{"compound": "zinc-blende CdTe", "space_group": "F-43m", "system": "P on Te's site next to P on Te's site, charge +1, C2v symmetry, local vibrational mode: the 3rd highest of 5, shared by the defect's P and P", "method": "DFT-r2SCAN", "harm. freq. [cm-1]": 250, "harmonic wavenumber for a supercell of 64 lattice sites with single-k-point sampling [cm-1]": 250}
{"compound": "bare TiN(100)", "system": "one impact of a neutral 25 eV F atom, incident along the normal, on a line that passes 1.08 Å from N at the top and 1.12 Å from Ti 0.2 Å below the top, slab at 0 K, depths below the host's highest atom, negative above it", "method": "r²SCAN molecular dynamics", "remark": "one trajectory, not a mean", "kinetic energy of the substrate at t = 0.5 fs [eV]": 0.00, "kinetic energy of the substrate at t = 4.3 fs [eV]": 0.03, "kinetic energy of the substrate at t = 8 fs [eV]": 0.21, "kinetic energy of the substrate at t = 11.9 fs [eV]": 1.13, "kinetic energy of the substrate at t = 14.8 fs [eV]": 4.57, "kinetic energy of the substrate at t = 18.8 fs [eV]": 12.88}
{"compound": "O vacancy decorated with NH near the interface of amorphous Al2O3 on amorphous InGaZnO4", "system": "0.2 Å from interface 1 on the amorphous InGaZnO4 side", "method": "HISS", "remark": "one site in one model; a metastable level in HSE06; the passivant doesn't stay bonded at the defect; includes a wider rearrangement of the stack; an unsure charge correction; the same calculation in HSE06 missed its lab check", "E_t − E_v (+5/+4), a-InGaZnO4 [eV]": 2.29}
{"compound": "an O vacancy in amorphous In-Ga-Zn oxide (In:Ga:Zn = 2:1:1)", "system": "171-atom sample no. 1, Fermi level at the conduction band minimum, against ½O2", "method": "HISS", "remark": "a learned potential made the glass; not checked against measurements", "E_f at the most stable site (q = +2) [eV]": 2.89}
{"compound": "monoclinic HfO2", "system": "Ta_Hf-Y_Hf complex, minimum-energy configuration at every charge state", "method": "DD-r²SCAN", "remark": "not checked against measurements", "minimum principal component of the elastic dipole tensor for q = 0 (positive = expansive) [eV]": 1.9, "middle principal value of the elastic dipole tensor P_ij at q = 0 (positive = expands the crystal) [eV]": 3.9, "largest eigenvalue of the defect force-dipole tensor at charge 0 (positive when the defect expands the lattice) [eV]": 7.6}
{"compound": "reaction Mo(cyclo[CCHCHCHCH])(Cp)* → Mo(Cp)* + cyclo[CCHCHCHCH]* on Si-terminated Mo5Si3(110)", "method": "optB88-vdW//rev-vdW-DF2", "remark": "the same calculation in rev-vdW-DF2 missed its lab check", "intrinsic activation energy of the surface step, from the adsorbed reactant [eV]": 0.88}
{"compound": "gaseous As(NHMe)3⁺", "system": "doublet, cation of: tris(methylamino)arsine", "method": "ωB97X-D3(BJ)", "As–N distance (center to ligand) [Å]": 1.787, "N-As-N bond angle (min.) [degrees]": 103, "largest nitrogen–arsenic–nitrogen bond angle [degrees]": 105}
{"compound": "GaP (F-43m) with Mg on 3.12% of the Ga sites (7.7×10²⁰ cm⁻³)", "system": "periodic array of neutral dopants, at the undoped r2SCAN lattice, no spin-orbit coupling", "method": "DFT-r2SCAN", "remark": "not checked against measurements", "Fermi-surface band velocity as a fraction of the undoped band's, corrected for folding by the dopant superlattice": 0.95, "Bloch spectral weight of the unfolded band at the Fermi level E_F [%]": 93, "fraction of the band's weight on magnesium at the Fermi surface [%]": 0.7, "projected weight of the undoped band on the atom to be replaced, at the Fermi surface [%]": 0.8}
{"compound": "Al(iPr-amd)Cl2/NiAl(100) (Al-terminated)", "system": "iPr-amd: N,N'-diisopropylacetamidinate", "method": "RPBE//rev-vdW-DF2", "remark": "the same calculation in rev-vdW-DF2 missed its lab check", "surface binding energy of the adsorbate, E_b (negative if bound) [eV]": -0.11, "E_form (ref. Al(s), CH4(g), NH3(g), HCl(g), H2(g)) [eV]": 4.85}
{"compound": "gas-phase abstraction SiH(N(CH3)2)3 + NH2 → Si(N(CH3)2)3 + NH3", "method": "transition-state theory with Eckart tunneling on r²SCAN-D4//ωB97X-D3(BJ)", "log10 of the high-pressure-limit rate constant (cm³ molecule⁻¹ s⁻¹) at 100 °C": -11.8, "log10 of the high-pressure-limit rate constant (cm³ molecule⁻¹ s⁻¹) at 200 °C": -12.0, "log10 of the high-pressure-limit rate constant (cm³ molecule⁻¹ s⁻¹) at 300 °C": -12.0, "log10 of the high-pressure-limit rate constant (cm³ molecule⁻¹ s⁻¹) at 400 °C": -12.1}
{"compound": "wurtzite ZnO", "space_group": "P63mc", "system": "vanadium (V, which isn't a vacancy) on Zn's site, net spin 0 μB at charge +3 and 1 μB at charge +2", "method": "DD-r²SCAN + one-dimensional multiphonon theory with HSE06 coupling", "remark": "other routes probably dominate; the repulsion is overstated; such values missed their lab check badly, and real capture can be far faster", "σ_p(T = 300 K) for direct multiphonon capture of a hole at a defect of charge +2 [cm²]": 3.6e-24}
{"compound": "rhombohedral LaAlO3", "space_group": "R-3c", "system": "Ni on Al's site", "method": "DFT-HSE06", "remark": "this charge state isn't settled", "nearest-neighbour Ni–O distance, charge state +1 [Å]": 1.87, "displacement of Ni from the lattice site in charge state +1 [Å]": 0.00, "nearest-neighbour Ni–O distance, charge state 0 [Å]": 1.88, "displacement of Ni from the lattice site in charge state 0 [Å]": 0.00, "nearest-neighbour Ni–O distance, charge state -1 [Å]": 2.01, "displacement of Ni from the lattice site in charge state -1 [Å]": 0.00}
{"compound": "amorphous In-Ga-Zn oxide (In:Ga:Zn = 10:1:1)", "system": "O atom (of a hydroxyl; neighbours In at 2.16 Å (which has 5 O), In at 2.29 Å (6 O), In at 2.46 Å (6 O); H at 0.972 Å; 0.97 Å from the defect) at interstitial H (charge +1; as a hydroxyl; nearest metals In at 2.7 Å, In at 2.7 Å, In at 2.7 Å, In at 3.2 Å and In at 3.2 Å), 1 eV broadening, energy scale calibrated to ZnO's measured peak", "method": "r²SCAN with a full core hole", "remark": "not checked against measurements; a learned potential made the glass; the structure isn't a minimum in HSE06", "O K-edge absorption cross section at the 1st of 2 peaks [Mb]": 1.61, "cross section at the 2nd of 2 maxima in the O K-edge NEXAFS [Mb]": 0.58}
{"compound": "hydrogen-covered germanium (001) 2×1 surface", "system": "reaction AsH3(g) + H* → AsH2* + H2(g) (exchange with a surface group; the two bonds swap partners) at a surface Sn atom next to Ge, A = 2.56 nm² per surface cell", "method": "transition-state theory on rev-vdW-DF2//r²SCAN+rVV10", "remark": "not checked against measurements", "lg(r/s⁻¹) per free surface site, gas → TS, 1 Torr, 300 °C": -7.1, "lg(r/s⁻¹) per free surface site, gas → TS, 1 Torr, 400 °C": -5.6, "lg(r/s⁻¹) per free surface site, gas → TS, 1 Torr, 500 °C": -4.4}
{"compound": "elementary step CH3CH2OH* → CH3CH2O* + H* on PF3-covered Ir(111) with 2.9 preadsorbed PF3 per nm²", "system": "in-plane cell area 1.03 nm²", "method": "harmonic transition-state theory on RPBE//rev-vdW-DF2", "remark": "any barrier to entering the layer is left out", "log₁₀ of the reaction probability per gas-surface collision at 300 °C, without blocking by the layer": -10.7}
{"compound": "Pt monomer on W(100)", "method": "RPBE", "remark": "the same calculation in r2SCAN+rVV10 missed its lab check on barriers", "lowest-barrier direction's hop activation energy [eV]": 0.664, "adatom migration barrier for hopping in the second most favourable direction [eV]": 0.682, "surface exchange barrier [eV]": 1.268}